Calculated properties

formula & system & method & remark & net Si growth per cycle (400 °C) [atoms/nm²] & net Ti growth per cycle (400 °C) [atoms/nm²] \\
\hline
thermal ALD of TiSi2 on Si-terminated C54-TiSi2(111) from TiF4, then SiCl4, then H2 & doses: 10 Pa for 2 s then 100 Pa for 10 s then 100 Pa for 10 s, with 5 s purges & a mean-field microkinetic model on rev-vdW-DF2 (worse than guessing on published processes) & this model missed its lab check; some by-products' volatility is assumed; saturation is unsure, as dense layers rebuild the surface; etching; that may be false, as this functional puts deposition too far uphill & -2.0 & -1.0 \\